Simulation summary

B₂CaO₆Ra₂ in No. 12 by r²SCAN → average Bader volume of Ra 26.2 Å3, average Bader volume of Ca 11.4 Å3, average Bader volume of B 1.6 Å3, average Bader volume of O 15.4 Å3
Y2RuAl in P4/mmm by r²SCAN → average Bader volume of Y 15.8 Å3, average Bader volume of Ru 27.4 Å3, average Bader volume of Al 27.7 Å3